Computed values

Task: estimate the DFT-HSE06 result for Ca-site Mg (6-fold site) in rhombohedral Ca4PdO6 (No. 167) (1 in 16) (remark: doubtful: it includes the strain energy of another functional's geometry).
Answer: substitution energy 0.48 eV